| Compound | System | Method | Remark | Result |
|---|---|---|---|---|
| gaseous In(MeCp) | name: (methylcyclopentadienyl)indium | binary-encounter-Bethe (BEB) theory on G0W0 levels//ωB97X-D3(BJ) | not checked against measurements | total electron-impact ionization cross section at 10 eV 1.00 Å²; total electron-impact ionization cross section at 12 eV 2.28 Å²; total electron-impact ionization cross section at 15 eV 4.60 Å²; total electron-impact ionization cross section at 20 eV 8.80 Å²; total electron-impact ionization cross section at 30 eV 14.6 Å²; total electron-impact ionization cross section at 50 eV 19.2 Å² |
| gaseous FeCp(OH) | name: (cyclopentadienyl)(hydroxo)iron | binary-encounter-Bethe (BEB) theory on G0W0 levels//ωB97X-D3(BJ) | not checked against measurements | total electron-impact ionization cross section at 10 eV 0.375 Å²; total electron-impact ionization cross section at 12 eV 1.18 Å²; total electron-impact ionization cross section at 15 eV 2.92 Å²; total electron-impact ionization cross section at 20 eV 6.37 Å²; total electron-impact ionization cross section at 30 eV 11.5 Å²; total electron-impact ionization cross section at 50 eV 16.1 Å² |
| gaseous GeH2(CF3) | name: dihydrido(trifluoromethyl)germanium | binary-encounter-Bethe (BEB) theory on G0W0 levels//ωB97X-D3(BJ) | not checked against measurements | total electron-impact ionization cross section at 10 eV 0.0531 Å²; total electron-impact ionization cross section at 12 eV 0.262 Å²; total electron-impact ionization cross section at 15 eV 0.862 Å²; total electron-impact ionization cross section at 20 eV 2.38 Å²; total electron-impact ionization cross section at 30 eV 5.25 Å²; total electron-impact ionization cross section at 50 eV 7.90 Å² |
| gaseous Ta(NtBu)Br2 | name: dibromo(tert-butylimido)tantalum | binary-encounter-Bethe (BEB) theory on G0W0 levels//ωB97X-D3(BJ) | not checked against measurements | total electron-impact ionization cross section at 10 eV 0.282 Å²; total electron-impact ionization cross section at 12 eV 1.44 Å²; total electron-impact ionization cross section at 15 eV 5.22 Å²; total electron-impact ionization cross section at 20 eV 11.8 Å²; total electron-impact ionization cross section at 30 eV 20.3 Å²; total electron-impact ionization cross section at 50 eV 26.4 Å² |
| gaseous GaCl2(PH3) | name: dichloro(phosphine)gallium | binary-encounter-Bethe (BEB) theory on G0W0 levels//ωB97X-D3(BJ) | not checked against measurements | total electron-impact ionization cross section at 10 eV 0.257 Å²; total electron-impact ionization cross section at 12 eV 0.920 Å²; total electron-impact ionization cross section at 15 eV 3.12 Å²; total electron-impact ionization cross section at 20 eV 6.88 Å²; total electron-impact ionization cross section at 30 eV 11.5 Å²; total electron-impact ionization cross section at 50 eV 14.8 Å² |
| gaseous BMe3(NHMe2) | name: (dimethylamine)trimethylboron | binary-encounter-Bethe (BEB) theory on G0W0 levels//ωB97X-D3(BJ) | not checked against measurements | total electron-impact ionization cross section at 10 eV 0.0687 Å²; total electron-impact ionization cross section at 12 eV 0.730 Å²; total electron-impact ionization cross section at 15 eV 2.89 Å²; total electron-impact ionization cross section at 20 eV 7.74 Å²; total electron-impact ionization cross section at 30 eV 14.8 Å²; total electron-impact ionization cross section at 50 eV 20.3 Å² |
| gaseous W(O)H2 | name: dihydridooxotungsten | binary-encounter-Bethe (BEB) theory on Hartree-Fock orbitals with an ωB97M-V threshold | not checked against measurements | total electron-impact ionization cross section at 10 eV 0.0249 Å² |
| gaseous RhOBr | name: bromooxorhodium | binary-encounter-Bethe (BEB) theory on G0W0 levels//ωB97X-D3(BJ) | not checked against measurements | total electron-impact ionization cross section at 10 eV 0.0156 Å²; total electron-impact ionization cross section at 12 eV 0.660 Å²; total electron-impact ionization cross section at 15 eV 2.23 Å²; total electron-impact ionization cross section at 20 eV 4.78 Å²; total electron-impact ionization cross section at 30 eV 8.05 Å²; total electron-impact ionization cross section at 50 eV 10.7 Å² |
| gaseous NiBr | name: nickel monobromide | binary-encounter-Bethe (BEB) theory on Hartree-Fock orbitals with an ωB97M-V threshold | not checked against measurements | total electron-impact ionization cross section at 10 eV 0.189 Å²; total electron-impact ionization cross section at 12 eV 0.964 Å²; total electron-impact ionization cross section at 15 eV 2.13 Å² |
| gaseous SeH(SMe) | name: hydrido(methanethiolato)selenium | binary-encounter-Bethe (BEB) theory on G0W0 levels//ωB97X-D3(BJ) | not checked against measurements | total electron-impact ionization cross section at 10 eV 0.284 Å²; total electron-impact ionization cross section at 12 eV 1.18 Å²; total electron-impact ionization cross section at 15 eV 2.85 Å²; total electron-impact ionization cross section at 20 eV 5.77 Å²; total electron-impact ionization cross section at 30 eV 9.50 Å²; total electron-impact ionization cross section at 50 eV 11.9 Å² |
| gaseous Ru(NH2)(hfac)(CO)2 | name: amidodicarbonyl(hexafluoroacetylacetonato)ruthenium | binary-encounter-Bethe (BEB) theory on Hartree-Fock orbitals with an ωB97M-V threshold | not checked against measurements | total electron-impact ionization cross section at 10 eV 0.189 Å²; total electron-impact ionization cross section at 12 eV 0.609 Å²; total electron-impact ionization cross section at 15 eV 1.81 Å²; total electron-impact ionization cross section at 20 eV 4.76 Å²; total electron-impact ionization cross section at 30 eV 12.6 Å²; total electron-impact ionization cross section at 50 eV 21.4 Å² |
| gaseous RhCl(PF3)2 | name: chlorobis(trifluorophosphine)rhodium | binary-encounter-Bethe (BEB) theory on G0W0 levels//ωB97X-D3(BJ) | not checked against measurements | total electron-impact ionization cross section at 10 eV 0.110 Å²; total electron-impact ionization cross section at 12 eV 0.906 Å²; total electron-impact ionization cross section at 15 eV 2.71 Å²; total electron-impact ionization cross section at 20 eV 6.01 Å²; total electron-impact ionization cross section at 30 eV 12.2 Å²; total electron-impact ionization cross section at 50 eV 18.3 Å² |
| gaseous Mn(CF3)(CO)5 | name: pentacarbonyl(trifluoromethyl)manganese | binary-encounter-Bethe (BEB) theory on G0W0 levels//ωB97X-D3(BJ) | not checked against measurements | total electron-impact ionization cross section at 10 eV 0.130 Å²; total electron-impact ionization cross section at 12 eV 0.593 Å²; total electron-impact ionization cross section at 15 eV 1.35 Å²; total electron-impact ionization cross section at 20 eV 4.60 Å²; total electron-impact ionization cross section at 30 eV 11.8 Å²; total electron-impact ionization cross section at 50 eV 19.3 Å² |
| gaseous NbMe5 | name: pentamethylniobium | binary-encounter-Bethe (BEB) theory on G0W0 levels//ωB97X-D3(BJ) | not checked against measurements | total electron-impact ionization cross section at 10 eV 0.252 Å²; total electron-impact ionization cross section at 12 eV 1.49 Å²; total electron-impact ionization cross section at 15 eV 4.32 Å²; total electron-impact ionization cross section at 20 eV 9.90 Å²; total electron-impact ionization cross section at 30 eV 17.2 Å²; total electron-impact ionization cross section at 50 eV 22.5 Å² |
| gaseous V(CF3)Cl3 | name: trichloro(trifluoromethyl)vanadium | binary-encounter-Bethe (BEB) theory on Hartree-Fock orbitals with an ωB97M-V threshold | not checked against measurements | total electron-impact ionization cross section at 10 eV 0.00315 Å²; total electron-impact ionization cross section at 12 eV 0.0560 Å²; total electron-impact ionization cross section at 15 eV 0.780 Å² |
| gaseous Ga(O)Me | name: methyloxogallium | binary-encounter-Bethe (BEB) theory on G0W0 levels//ωB97X-D3(BJ) | not checked against measurements | total electron-impact ionization cross section at 10 eV 0.0515 Å²; total electron-impact ionization cross section at 12 eV 0.519 Å²; total electron-impact ionization cross section at 15 eV 1.35 Å²; total electron-impact ionization cross section at 20 eV 3.05 Å²; total electron-impact ionization cross section at 30 eV 5.40 Å²; total electron-impact ionization cross section at 50 eV 7.50 Å² |
| gaseous Ge(NHMe)(NEtMe) | name: (ethylmethylamido)(methylamido)germanium | binary-encounter-Bethe (BEB) theory on G0W0 levels//ωB97X-D3(BJ) | not checked against measurements | total electron-impact ionization cross section at 10 eV 0.611 Å²; total electron-impact ionization cross section at 12 eV 1.68 Å²; total electron-impact ionization cross section at 15 eV 3.85 Å²; total electron-impact ionization cross section at 20 eV 8.55 Å²; total electron-impact ionization cross section at 30 eV 15.2 Å²; total electron-impact ionization cross section at 50 eV 20.3 Å² |
| gaseous PtS | name: platinum monosulfide | binary-encounter-Bethe (BEB) theory on G0W0 levels//ωB97X-D3(BJ) | not checked against measurements | total electron-impact ionization cross section at 10 eV 0.313 Å²; total electron-impact ionization cross section at 12 eV 1.39 Å²; total electron-impact ionization cross section at 15 eV 3.29 Å²; total electron-impact ionization cross section at 20 eV 5.87 Å²; total electron-impact ionization cross section at 30 eV 8.97 Å²; total electron-impact ionization cross section at 50 eV 11.1 Å² |
| gaseous MoCl5(SMe2) | name: pentachloro(dimethyl sulfide)molybdenum | binary-encounter-Bethe (BEB) theory on Hartree-Fock orbitals with an ωB97M-V threshold | not checked against measurements; its ionization threshold is unsure | total electron-impact ionization cross section at 10 eV 0.0781 Å²; total electron-impact ionization cross section at 12 eV 0.401 Å²; total electron-impact ionization cross section at 15 eV 3.05 Å² |
| gaseous SnClI | name: chloroiodotin | binary-encounter-Bethe (BEB) theory on G0W0 levels//ωB97X-D3(BJ) | not checked against measurements | total electron-impact ionization cross section at 10 eV 0.127 Å²; total electron-impact ionization cross section at 12 eV 1.43 Å²; total electron-impact ionization cross section at 15 eV 4.10 Å²; total electron-impact ionization cross section at 20 eV 7.64 Å²; total electron-impact ionization cross section at 30 eV 11.6 Å²; total electron-impact ionization cross section at 50 eV 13.7 Å² |
| gaseous SiCl3 | name: silicon trichloride | binary-encounter-Bethe (BEB) theory on G0W0 levels//ωB97X-D3(BJ) | not checked against measurements | total electron-impact ionization cross section at 10 eV 0.0539 Å²; total electron-impact ionization cross section at 12 eV 0.253 Å²; total electron-impact ionization cross section at 15 eV 1.68 Å²; total electron-impact ionization cross section at 20 eV 4.98 Å²; total electron-impact ionization cross section at 30 eV 9.28 Å²; total electron-impact ionization cross section at 50 eV 12.5 Å² |
| gaseous Cu(NH2) | name: amidocopper | binary-encounter-Bethe (BEB) theory on G0W0 levels//ωB97X-D3(BJ) | not checked against measurements | total electron-impact ionization cross section at 10 eV 0.220 Å²; total electron-impact ionization cross section at 12 eV 0.688 Å²; total electron-impact ionization cross section at 15 eV 1.51 Å²; total electron-impact ionization cross section at 20 eV 2.84 Å²; total electron-impact ionization cross section at 30 eV 4.62 Å²; total electron-impact ionization cross section at 50 eV 6.33 Å² |
| gaseous [AlMe2(OiPr)]2 | name: isopropoxodimethylaluminium dimer | binary-encounter-Bethe (BEB) theory on G0W0 levels//ωB97X-D3(BJ) | not checked against measurements | total electron-impact ionization cross section at 10 eV 0.165 Å²; total electron-impact ionization cross section at 12 eV 1.12 Å²; total electron-impact ionization cross section at 15 eV 5.02 Å²; total electron-impact ionization cross section at 20 eV 14.1 Å²; total electron-impact ionization cross section at 30 eV 27.2 Å²; total electron-impact ionization cross section at 50 eV 37.6 Å² |
| gaseous SeF | name: selenium monofluoride | binary-encounter-Bethe (BEB) theory on G0W0 levels//ωB97X-D3(BJ) | not checked against measurements | total electron-impact ionization cross section at 10 eV 0.0239 Å²; total electron-impact ionization cross section at 12 eV 0.370 Å²; total electron-impact ionization cross section at 15 eV 0.960 Å²; total electron-impact ionization cross section at 20 eV 1.99 Å²; total electron-impact ionization cross section at 30 eV 3.52 Å²; total electron-impact ionization cross section at 50 eV 4.79 Å² |